Simulation summary

r²SCAN gives ordered ZnSe0.5Te0.5 [R3m] (+2% uniaxial deformation along [0001]) (remark: without LO-TO splitting) a highest Γ-point phonon frequency of 201 cm⁻¹.

PET-OMat-S (machine-learned potential) predicts that Bi2RuAlO6 [Fm-3m] (remark: without LO-TO splitting) has a highest Γ-point phonon frequency of 745 cm⁻¹.

revPBE gives a nanosheet of phosphorus (P) (ε_biax = +1.6% in plane) (remark: without LO-TO splitting) a highest Γ-point phonon frequency of 443 cm⁻¹.

GFN1-xTB (tight binding) predicts that ordered In0.5Ga0.5P0.5As0.5 [R3m] (remark: without LO-TO splitting) has a highest Γ-point phonon frequency of 318 cm⁻¹.

PET-MAD-S 1.6 (machine-learned potential) predicts that ordered In0.8Al0.2P0.6Sb0.4 [R3m] (remark: without LO-TO splitting) has a highest Γ-point phonon frequency of 354 cm⁻¹.

PET-OMat-S (machine-learned potential) gives ordered CoNiGe0.5Si1.5 [Pm] (remark: without LO-TO splitting) a highest Γ-point phonon frequency of 404 cm⁻¹.

PBEsol predicts that ordered BaZr0.5Ti0.5O3 [Fm-3m] ((001) plane strained biaxially by +1%) (remark: without LO-TO splitting) has a highest Γ-point phonon frequency of 766 cm⁻¹.

r²SCAN gives beryllium oxide (BeO) [P42/mnm] ((001) plane strained biaxially by +1%) (remark: without LO-TO splitting) a highest Γ-point phonon frequency of 991 cm⁻¹. In the lab, unstrained BeO (bromellite, P63mc) shows a highest zone-centre phonon of 1097 cm⁻¹ (Raman).